r²SCAN run on MgPb6S7 in P-1, neutral Li interstitial, 28-atom cell finished: calculated width of the largest electronic gap close to EF = 1.015 eV, calculated energy of the lowest unoccupied state relative to the highest occupied state = 0.000 eV
PET-OMat-S (machine-learned potential) run on KIBr2 in No. 166, neutral Br-site vacancy (V_Br), 28 atoms per supercell, pure elements as reference finished: E_f = 1.56 eV
rSCAN run on K2LiAlH6 in No. 225, neutral H-site vacancy (V_H), 40 atoms per supercell, pure elements as reference (remark: doubtful: it includes the strain energy of another functional's geometry) finished: E_f = 1.48 eV
r²SCAN run on SnSeTe in No. 12 (remark: doubtful: it includes the strain energy of another functional's geometry) finished: enthalpy of formation = -0.22 eV atom⁻¹